- AlAu12Cu3 (space group P4/mmm): r2SCAN ρλ figure of merit along the worst transport axis 12.0 ×10⁻¹⁶ Ω m²